Computed values

Task: estimate the r2SCAN on HSE06 geometries result for Al on Ga's site next to Mn on Ga's site in wurtzite GaN (space group P63mc) (charge -1, spin 5/2, about C1 symmetry, nucleus: Ga with 4 N at 1.91 to 1.96 Å, 3.19 Å from the atom with the most spin) (remark: the isotropic part lacks core polarization; in a test radical the isotropic part was over 25% off the all-electron value).
Answer: A_iso(⁶⁹Ga) 10.6 MHz and dipolar hyperfine coupling T(⁶⁹Ga) (A∥ = A_iso + 2T) 0.59 MHz